First-principles data

gaseous W(CO)2(NO)⁻, singlet, anion of: dicarbonyl(nitrosyl)tungsten; ωB97X-D3(BJ) (remark: a ground state's spin is unsure); Hirshfeld charge on W: 0.07 e; lowest Hirshfeld charge on any carbonyl ligand: -0.32 e; Hirshfeld charge of the most positive CO ligand: -0.28 e; Hirshfeld charge on the nitrosyl ligand: -0.48 e
gaseous W(C6H6)(CO)2, name: (benzene)dicarbonyltungsten; ωB97X-D3(BJ); Hirshfeld charge on W: 0.19 e; Hirshfeld charge on the benzene ligand: 0.06 e; Hirshfeld charge per carbonyl ligand: -0.12 e
gaseous W(CO)4(CNMe)⁻, doublet, anion of: tetracarbonyl(methyl isocyanide)tungsten; ωB97X-D3(BJ); Hirshfeld charge on W: -0.03 e; lowest Hirshfeld charge on any carbonyl ligand: -0.24 e; Hirshfeld charge of the most positive CO ligand: -0.17 e; Hirshfeld charge on the methyl isocyanide ligand: -0.18 e; Hirshfeld spin density on W: 0.33; lowest net spin Nα − Nβ on one CO ligand (Hirshfeld partitioning): -0.07
gaseous WCl5(SMe)⁺, doublet, rearranged, cation of: pentachloro(methanethiolato)tungsten; ωB97X-D3(BJ); Hirshfeld charge on W: 0.47 e; minimum Hirshfeld charge on a single Cl atom: -0.07 e; maximum Hirshfeld partial charge among the Cl atoms: 0.17 e; Hirshfeld spin density on W: 0.74; lowest Hirshfeld spin population (Nα − Nβ) on one Cl atom: -0.01; maximum Hirshfeld spin population on a single Cl atom: 0.09
gaseous WF5(NEt2)⁻, doublet, anion of: (diethylamido)pentafluorotungsten; ωB97X-D3(BJ); Hirshfeld charge on W: 0.67 e; minimum Hirshfeld charge on a single F atom: -0.34 e; maximum Hirshfeld partial charge among the F atoms: -0.26 e; diethylamido (NEt2) Hirshfeld group charge: -0.26 e; Hirshfeld spin density on W: 0.79; lowest Hirshfeld spin population (Nα − Nβ) on one F atom: 0.03
gaseous WO2(NEtMe)2⁺, doublet, cation of: bis(ethylmethylamido)dioxotungsten; ωB97X-D3(BJ); Hirshfeld charge on W: 0.84 e; Hirshfeld charge on each O atom: -0.31 e; least positive Hirshfeld charge on one ethylmethylamido ligand: 0.24 e; most positive Hirshfeld charge on one ethylmethylamido ligand: 0.54 e; Hirshfeld spin density on W: -0.07; Hirshfeld spin population on each O atom: 0.02
gaseous W(CO)(NH3), name: ammine(carbonyl)tungsten; ωB97X-D3(BJ); Hirshfeld charge on W: -0.18 e; Hirshfeld charge on the CO ligand: -0.10 e; q_Hirshfeld(NH3): 0.28 e; Hirshfeld spin density on W: 3.37; Hirshfeld spin on the bound CO: 0.59; net Hirshfeld spin of the NH3 fragment: 0.04
gaseous W(vinyl)Cl5⁺, doublet, rearranged, cation of: pentachloro(vinyl)tungsten; ωB97X-D3(BJ); Hirshfeld charge on W: 0.56 e; minimum Hirshfeld charge on a single Cl atom: 0.01 e; maximum Hirshfeld partial charge among the Cl atoms: 0.15 e; Hirshfeld spin density on W: 0.73; lowest Hirshfeld spin population (Nα − Nβ) on one Cl atom: 0.01; maximum Hirshfeld spin population on a single Cl atom: 0.10
gaseous WHF5, name: pentafluorohydridotungsten; ωB97X-D3(BJ); Hirshfeld charge on W: 0.93 e; Hirshfeld charge on H: -0.04 e; Hirshfeld charge on each F atom: -0.18 e
gaseous W(NH3), name: amminetungsten; ωB97X-D3(BJ); Hirshfeld charge on W: -0.28 e; q_Hirshfeld(NH3): 0.28 e; Hirshfeld spin density on W: 3.91; net Hirshfeld spin of the NH3 fragment: 0.09
gaseous WO2(OH)2, name: dihydroxodioxotungsten; ωB97X-D3(BJ); Hirshfeld charge on W: 0.91 e; Hirshfeld charge of each terminal oxygen attached directly to the central tungsten: -0.35 e; Hirshfeld charge per hydroxo ligand: -0.10 e
gaseous W(OH)2, name: dihydroxotungsten; ωB97X-D3(BJ) (remark: a ground state's spin is unsure); Hirshfeld charge on W: 0.19 e; Hirshfeld charge per hydroxo ligand: -0.10 e; Hirshfeld spin density on W: 2.02; Hirshfeld Nα − Nβ for each hydroxo ligand: -0.01